Calculated properties

compound, space group, case, theory, result
Sr₂MgSb₂, Cmc2₁, -, HISS, calculated minimum vertical band gap 1.882 eV; hole eff. mass (directional harmonic avg.) 0.476 m0
Sr₂In₂O₅ (100), C2/m, t_film = 14.4 Å, HSE06, calculated minimum vertical band gap 3.215 eV
magnesium acetylide, P4₂/mnm, -, rev-vdW-DF2, calculated minimum vertical band gap 2.978 eV
CaZnO2, P3121, "(10-10) surface, 15.7 Å film", r2SCAN, calculated minimum vertical band gap 2.699 eV
Ge₅Si (010), P2₁/m, H-terminated 6.0 Å slab, HSE06, calculated minimum vertical band gap 2.099 eV; surface energy referenced to the bulk and molecular H₂ 0.249 J/m2
AuCuGa2O4, P-6m2, "(11-20) surface, 6.0 Å film", HISS+SOC, calculated minimum vertical band gap 1.984 eV
Hg2SeTe, Pmn21, "(100) surface, 9.0 Å film", HSE12, calculated minimum vertical band gap 1.537 eV
aluminium arsenate, P2₁, -, HSE06, calculated minimum vertical band gap 6.301 eV